Simulation summary

According to LDA, Lu-substituted wurtzite AlN (16.7% cation-site substitution) ((0001) film, +2% epitaxial strain, one Al<sub>40</sub>Lu<sub>8</sub>N<sub>48</sub> SQS supercell, single-domain state) (remark: the same calculation in r2SCAN+rVV10 missed its lab check) has a clamped-film piezoelectric coefficient d<sub>33</sub>,f along the film normal of 11.06 pm/V.
According to HSE, an O vacancy holding one H (charge 0; as H on metal; the missing O was bonded to 1 Ga and 2 Zn; nearest metals Ga at 1.8 Å, Zn at 1.9 Å, Zn at 2.1 Å, Zn at 3.0 Å and Ga at 3.4 Å) in amorphous oxide of Ga and Zn in the atomic ratio 1:2 (remark: not checked against measurements; a learned potential made the glass) has an energy measured from the midpoint of the two neighbouring charge states' energies (never thermodynamically stable if positive) of 1.07 eV.
According to HSE, LaPdSb<sub>2</sub> (lanthanum palladium antimonide) (space group P4/nmm) (cell and coordinates from the r²SCAN meta-GGA) (remark: without dispersion, so weakly bound layers or chains may lie too far apart) has a mean Fermi velocity v<sub>F</sub> of 6.42 ×10⁵ m/s.
At the optB88-vdW//r2SCAN+rVV10 level, an inhibitor layer of butylphosphonic acid (bound by BuPO3H2 + OH* → PC4H10O3* + H2O) on amorphous TiO<sub>2</sub> surface with an OH density of 4.1 nm⁻² (slab cell with a surface area of 1.46 nm²) (remark: r2SCAN+rVV10 missed its lab check on layers' densities and losses; one patch of a glass that a learned potential made) shows a differential reaction energy per molecule between coverages of 0 and 0.7 nm⁻² of -1.51 eV, a differential reaction energy per molecule between coverages of 0.7 and 1.4 nm⁻² of -1.34 eV, a differential reaction energy per molecule between coverages of 1.4 and 2 nm⁻² of -1.20 eV, a differential reaction energy per molecule between coverages of 2 and 2.7 nm⁻² of -1.71 eV, a differential reaction energy per molecule between coverages of 2.7 and 3.4 nm⁻² of -1.23 eV and a differential reaction energy per molecule between coverages of 3.4 and 4.1 nm⁻² of -0.12 eV.
According to r2SCAN-D4/SMD//B3LYP-D4 with 12 explicit outer waters, the electrode reaction [NiCl<sub>2</sub>(H<sub>2</sub>O)<sub>4</sub>]⁺ + e⁻ = [NiCl<sub>2</sub>(H<sub>2</sub>O)<sub>4</sub>] in aqueous solution (remark: the method's mean absolute error on like measurements is 0.30 V) has a standard electrode potential vs SHE of 1.72 V.
At the PBEsol ΔSCF on r2SCAN+rVV10 geometries level, a C atom (bonded to 3 H and O; one of 4 alike) of intact adsorbed Ti(OMe)4 on NiAl(110) (clean surface) (adsorption density 1.08 nm⁻²) (remark: its lab check passed, but had no case like this) shows a C 1s binding energy (referenced to the Fermi level, calibrated to one measured line) of 286.28 eV.
At the GGA-PBEsol level, Pt2Ga3 (space group P-3m1) (r2SCAN structure) shows a mean Fermi velocity v<sub>F</sub> of 9.16 ×10⁵ m/s.
According to r2SCAN+rVV10//rev-vdW-DF2, the reaction Si3H8* + Cl* → SiH3SiH2SiH2* + HCl* on Si-terminated C54-TiSi2(111) precovered with 10.3 Cl per nm² (lateral cell area: 1.36 nm²) (remark: the same calculation in rev-vdW-DF2 missed its lab check on clean surfaces' barriers; the surface itself rearranges; the layer rearranges into a lower form than its reference; an adsorbed state may be short-lived; it may split as it lands; the layer has a lower arrangement that the search missed; the barrier may be too high, as the path starts above the reactants' lowest state; may include a further rebuilding of the surface) has an activation energy relative to the separately adsorbed reactants of 3.38 eV.
According to r2SCAN+rVV10//rev-vdW-DF2, the bond scission of adsorbed CHC(CF<sub>3</sub>)O that gives CC(CF<sub>3</sub>)O* and H* on rhodium (211) (remark: the same calculation in rev-vdW-DF2 missed its lab check; the slab's lower magnetic state isn't used; the top lies below the separated reactants or products) has a forward activation barrier from the adsorbed reactant of -0.01 eV.
At the r2SCAN+rVV10 level, a free-standing (100) film of 4 cation layers cut from polar orthorhombic (Pca21) ZrO2 (polar axis c, bare) (remark: not checked against measurements; it may have no barrier to the lower form; only metastable) shows an average Bader charge on the cations of cation plane 1, counting from the surface of higher vacuum energy of 2.58 e, an average Bader charge on the cations of cation plane 2, counting from the surface of higher vacuum energy of 2.67 e, an average Bader charge on the cations of cation plane 3, counting from the surface of higher vacuum energy of 2.68 e and an average Bader charge on the cations of cation plane 4, counting from the surface of higher vacuum energy of 2.60 e.
According to HSE06 on r2SCAN geometries, an In atom (bonded to 6 O; 3.99 Å from the defect) at an O vacancy holding two H (charge 0; as two H on metals; the missing O was bonded to 2 In and 1 Zn; nearest metals In at 2.0 Å, Zn at 2.3 Å, In at 2.4 Å, Ga at 2.8 Å and Ga at 3.4 Å) in amorphous 3:2:1 indium-gallium-zinc oxide (remark: such values missed their lab check, which had only other elements; a learned potential made the glass) has a C_Q(¹¹⁵In) of 286 MHz.
According to harmonic transition-state theory on optB88-vdW//rev-vdW-DF2, *Al(CH<sub>3</sub>)<sub>2</sub>Cl<sub>2</sub> + *CoCl → *Al(CH<sub>3</sub>)Cl<sub>2</sub> + *Co(CH<sub>3</sub>)Cl on the mixed Al/Co-terminated CoAl(110) surface (remark: the same calculation in rev-vdW-DF2 missed its lab check on barriers; further bonds break past the saddle) has a log10 of the reverse rate constant in s⁻¹ at 300 °C, per site at unit coverages of 9.9.